First-principles data

crystal & symmetry & functional & result \\
\hline
Bi$_2$Ca$_2$Rh & C2/m & r2SCAN+rVV10 & G 22.5 GPa; Young's modulus E 59.0 GPa; Poisson ratio (ν) 0.31; crystallographic density D$_x$ 7.51 g/cm^3; B 50.1 GPa; universal anisotropy index A^U 0.36 \\
F$_6$TiV & Fm$\bar{3}$m & r2SCAN+U & electron effective mass m* 4.30 m₀ \\
Ba$_3$F$_3$Se & R$\bar{3}$ & r2SCAN+rVV10 & mean Bader charge on barium atoms 1.47 e; mean Bader charge on selenium atoms -1.44 e; mean Bader charge on fluorine atoms -0.88 e \\
LaSiF & Cmcm & r²SCAN & La 5d electron count per atom (filled states) 1.7; occupied La 5d band centre relative to E$_F$ -3.70 eV; La 4f electron count per atom (filled states) 0.2; occupied La 4f band centre relative to E$_F$ -2.95 eV; Si 3p electron count per atom (filled states) 2.9; occupied Si 3p band centre relative to E$_F$ -2.87 eV \\